gallium- and lanthanum-codoped wurtzite AlN, with 8.33% and 8.33% of cation sites occupied, respectively, stress-free, one quasi-random Al40Ga4La4N48 cell / r²SCAN / piezoelectrically stiffened longitudinal sound velocity along the c axis 9.42 km/s
wurtzite AlN doped with Sc (50% of all cation sites), with the dopants restricted to alternating c-planes, stress-free, Al24Sc24N48 cell / r2SCAN+rVV10 / piezoelectrically stiffened longitudinal sound velocity along the c axis 8.37 km/s